Computed values

Be2CaGe2 in P4/nmm, gallium dopant on a germanium site (Ga(Ge)) (4-fold site), doped with 25% gallium
functional: SCAN
DOS near EF (about ±0.4 eV): 0.164 states/eV per atom

AgYMg in P31m, calcium dopant on an yttrium site (Ca(Y)), 1/9 substitution
functional: r2SCAN+D3(BJ)-ATM
DOS near EF (about ±0.4 eV): 0.779 states/eV per atom

C15 Ni2Sc, copper dopant on a nickel site (Cu(Ni)), 1/16 substitution
functional: LDA
DOS near EF (about ±0.4 eV): 0.781 states/eV per atom

ordered Hf0.125Ti0.875Si in Pm, neutral titanium vacancy (V(Ti)) (site 6 of 7), calculated in a cell of 32 atoms
functional: r²SCAN
DOS near EF (about ±0.4 eV): 0.434 states/eV per atom

NbTiGe2Si2 in C2
functional: PBE
DOS near EF (about ±0.4 eV): 0.324 states/eV per atom

PtPdGe in P1, silicon dopant on a germanium site (Si(Ge)) (site 1 of 3), 1/9 substitution
functional: r²SCAN
DOS near EF (about ±0.4 eV): 0.213 states/eV per atom

Ti2TaNbO8 in Immm
functional: RPBE
remark: doubtful
DOS near EF (about ±0.4 eV): 0.462 states/eV per atom
DOS spin polarization near EF: 56.74 %
mixing energy relative to TiTaO4 and TiNbO4 in the Cmmm structure: -4.925 meV/atom

pyrite-type SiP2 in Pa-3, neutral silicon vacancy (V(Si)), calculated in a cell of 24 atoms
functional: r²SCAN
DOS near EF (about ±0.4 eV): 0.289 states/eV per atom

Ti8C5 in R-3m
functional: TPSS
DOS near EF (about ±0.4 eV): 0.497 states/eV per atom

Cu2NF in P-4m2, carbon dopant on a nitrogen site (C(N)), doped with 25% carbon
functional: PBE+D3(BJ)
DOS near EF (about ±0.4 eV): 0.334 states/eV per atom

ZrHf5C3N3 in Cm
functional: PBE
DOS near EF (about ±0.4 eV): 0.265 states/eV per atom

NbMoSe4 in P-6m2, Sb substituting for Nb, 1 in 4
functional: GFN1-xTB (tight binding)
remark: doubtful: it relaxed to a cell whose proportions differ from the given one's by over 8%
DOS near EF (about ±0.4 eV): 0.469 states/eV per atom

W3NbS2Se6 in P1
functional: GFN1-xTB (tight binding)
DOS near EF (about ±0.4 eV): 0.315 states/eV per atom

Ti5Ge3 in P63/mcm
functional: PBEsol
DOS near EF (about ±0.4 eV): 0.727 states/eV per atom

beta-ZrSi in Cmcm, neutral native zirconium interstitial (Zr(i)), calculated in a cell of 24 atoms
functional: PBEsol
DOS near EF (about ±0.4 eV): 0.447 states/eV per atom

MoN in Amm2, tungsten dopant on a molybdenum site (W(Mo)), doped with 25% tungsten and biaxially strained by -3% in the (10-10) plane
functional: PBEsol
DOS near EF (about ±0.4 eV): 0.510 states/eV per atom

Al5CuW2 in P4/mmm
functional: PBEsol
DOS near EF (about ±0.4 eV): 0.163 states/eV per atom

half-Heusler LuPtBi in F-43m
functional: PBE
DOS near EF (about ±0.4 eV): 0.102 states/eV per atom

Co5O8 in F-43m, zinc dopant on a cobalt site (Zn(Co)) (4-fold site), 1/10 substitution
functional: PBEsol
remark: doubtful
DOS near EF (about ±0.4 eV): 0.647 states/eV per atom
DOS spin polarization near EF: -57.09 %

Cd2Cu3Co3N2 in P-4m2, manganese dopant on a copper site (Mn(Cu)) (site 2 of 2), doped with 16.7% manganese
functional: LDA
DOS near EF (about ±0.4 eV): 0.693 states/eV per atom
DOS spin polarization near EF: -16.34 %
total magnetization of the cell: 4.372 μB
maximum site-projected spin moment: 2.219 μB

Ta12SnGeSi2 in Fm-3
functional: r²SCAN
DOS near EF (about ±0.4 eV): 0.882 states/eV per atom
mixing energy relative to Ta6GeSi and Ta6SnSi in the Pm-3 structure: -8.009 meV/atom

Sn3Si5C4Ge4 in P3m1, neutral carbon vacancy (V(C)) (site 1 of 4), calculated in a cell of 48 atoms
functional: optB88-vdW
DOS near EF (about ±0.4 eV): 0.231 states/eV per atom

spinel Co2SiO4, neutral silicon antisite on the cobalt site (Si(Co)), calculated in a cell of 28 atoms
functional: vdW-DF-C09
DOS near EF (about ±0.4 eV): 0.475 states/eV per atom
DOS spin polarization near EF: -99.80 %
total magnetization of the cell: 19 μB
maximum site-projected spin moment: 2.421 μB

SnZnAu2Te4 in I-42m, indium dopant on a tin site (In(Sn)), 1/4 substitution
functional: PBEsol
DOS near EF (about ±0.4 eV): 0.262 states/eV per atom